We ran PBEsol+DMFT on a (100) film of YMnSiN (about 7 Å thick (on the ordered crystal's own axes)) and found that its largest local d moment surviving at long times in the paramagnet is 2.853 Bohr magnetons and its largest instantaneous d-shell magnetic moment is 3.158 Bohr magnetons.
We ran HSE12s on a Br_S center in a sheet of ordered MoS0.5SeTe0.5 (doped with 25% bromine) (remark: doubtful: the k-mesh, or the interpolation on it, may be too coarse) and found that its calculated widest band gap in the vicinity of the Fermi level is 0.888 eV and its calculated E_gap (HOMO-LUMO) is 0.888 eV.
We ran r²SCAN on the (100) surface of strontium indium iodide SrIn2I4 (space group #12) (film thickness 6.1 Å) and found that its ionization energy is 5.92 eV.
We ran r2SCAN+D3(BJ)-ATM on a Ga_Mg center in magnesium vanadium oxide MgVO3 (space group #63) (1-in-6 replacement) and found that its substitution energy is 3.67 eV.
When a Ta_Nb center in A15 niobium-germanium (1-in-24 replacement) is calculated with r²SCAN (remark: doubtful: the cells may differ in a second way, such as a distortion that only some of them made, so their differences needn't come from the stated change), the average bond length at the dopant site (14 nearest neighbors) is 2.983 Å.
When the (010) surface of Ti-Ir compound TiIr (space group #63) (film thickness 4.1 Å) is calculated with GGA-PBEsol (remark: doubtful: the cells may differ in a second way, such as a distortion that only some of them made, so their differences needn't come from the stated change), the specific surface energy is 2.45 J m-2.
We ran r²SCAN on half-Heusler TaIrGe and found that its cell volume per atom is 17.9 A^3/atom.
When a slab cut parallel to the (101) plane of Ni-Cu-In compound NiCuIn4 (~7 Å slab cut parallel to {111} of the cubic parent structure, with Au occupying the outermost In sites) is calculated with HSE, the calculated energy band gap is 0.00 eV.
We ran GGA-PBEsol on the (10-10) surface of Mg-Bi compound Mg5Bi (space group #189) (film thickness 4.8 Å) and found that its specific surface energy is 0.75 J m-2.
We ran GGA-PBEsol on the (100) surface of LaIrGeN (space group #129) (film thickness 12.1 Å) and found that its specific surface energy is 1.38 J m-2.
We ran DFT-LDA on the (010) surface of Y6C2N (space group C2/m) (5.3 Å film) (remark: doubtful: it includes the strain energy of another functional's geometry) and found that its specific surface energy is 1.69 J m-2.
We ran PET-MAD-S 1.6+D3(BJ) (machine-learned potential) on MgSnBi2 (space group I-42d) and found that its formation energy is -0.02 eV atom⁻¹.
When a Li_W center in alpha-tungsten(VI) oxide (space group #130) (1-in-8 replacement) is calculated with r²SCAN (remark: doubtful: the moment doesn't fit the electron count, so bands are partly filled on this k-mesh), the M_tot per cell is 2.546 Bohr magnetons and the maximum site-projected spin moment is 0.629 Bohr magnetons.
When the (0001) surface of Fe-Ga compound Fe2Ga3 (space group #164) (film thickness 19.5 Å) is calculated with HSEsol (remark: doubtful: it includes the strain energy of another functional's geometry), the specific surface energy is 1.82 J m-2.
We ran DFT-LDA on a Cd_Ti center in titanium indium nitride Ti3InN (space group #166) (1-in-21 replacement) and found that its calculated E_gap (HOMO-LUMO) is 0.000 eV.
When the zirconium niobium vanadium germanide ZrNbVGe6 (space group #3) is calculated with r²SCAN, the cell volume per atom is 16.2 A^3/atom.
We ran mBEEF on the (110) surface of V3Ru (space group Fm-3m) (8.4 Å film) and found that its density of states N(E) averaged over approximately EF ± 0.2 eV is 1.006 states/eV per atom.
We ran HSE on a neutral Cu-on-S antisite in Cu2ZrSSeTe (space group P-1) (24-atom cell) (remark: doubtful: the run may have ended in a false, metastable or unconverged electronic or spin state) and found that its calculated widest band gap in the vicinity of the Fermi level is 0.448 eV, its calculated E_gap (HOMO-LUMO) is 0.000 eV, its M_tot per cell is 0.250 Bohr magnetons and its maximum site-projected spin moment is 0.057 Bohr magnetons.
When a Ge_i^0 center in ordered Sn0.125Ge0.125Si0.75 (space group #156) (32-atom simulation cell) is calculated with r²SCAN, the largest host-atom relaxation distance is 0.160 Å.
We ran DFT-LDA on the (110) surface of Co-Ni compound CoNi4 (space group #87) (film thickness 11.6 Å) and found that its net magnetization is 0.84 μB per atom.
When gadolinium cuprate (space group #139) is calculated with r2SCAN+SOC, the net magnetization is 1.98 μB per atom.
We ran r²SCAN on the (100) surface of Cs2MnF2Cl4 (space group #139) (film thickness 3.4 Å) and found that its ionization energy is 6.65 eV.
When the (010) surface of silver selenide (space group #62) (film thickness 7.2 Å) is calculated with HISS+SOC, the conduction band minimum below the vacuum level is 4.54 eV.
We ran r2SCAN+rVV10 on a sheet of CoC4N2H8O4 (space group C2/m) (1 layer) and found that its net magnetization is 0.16 μB per atom.
When the zirconium zinc antimonide Zr6ZnSb2 (space group #157) is calculated with HSE, the density of states N(E) averaged over approximately EF ± 0.4 eV is 0.471 states/eV per atom.
We ran PBEsol+DMFT on corundum-type vanadium(III) oxide and found that its largest local d moment surviving at long times in the paramagnet is 1.623 Bohr magnetons and its largest instantaneous d-shell magnetic moment is 2.059 Bohr magnetons.
We ran r²SCAN on a neutral Ni vacancy in La2Ni2Sn (space group P4/mbm) (30-atom cell, from the pure elements) and found that its formation enthalpy is 0.16 eV.
We ran DFT-LDA on a Ga_Sn center (site 4 of 5) in ordered Sn0.4375Ge0.125Si0.4375 (space group #3) (1-in-14 replacement) (remark: doubtful: it includes the strain energy of another functional's geometry) and found that its substitution energy is 0.06 eV.
When the (110) surface of Nb-Ni-Al compound NbNi2Al (space group #123) (film thickness 9.8 Å) is calculated with GGA-PBEsol, the work function φ is 4.42 eV.
We ran GGA-PBEsol on ScCuZnAl (space group F-43m) and found that its density of states N(E) averaged over approximately EF ± 0.4 eV is 0.295 states/eV per atom.
We ran HSE on ordered Ga0.4Al0.6P (space group #8) and found that its cell volume per atom is 20.4 A^3/atom.
When an I_Te center in Al2Se2Te (space group #109) (1-in-8 replacement) is calculated with DFT-LDA, the M_tot per cell is 0.999 Bohr magnetons and the maximum site-projected spin moment is 0.315 Bohr magnetons.